Simulation summary

Quantum ESPRESSO (PBE) gives a diamond-cubic carbon layer with a thickness of 10 µm and a doping concentration of 2×10¹⁶ cm⁻³ (remark: an upper limit) a log10 of the tunneling current density at breakdown of -20 A/cm².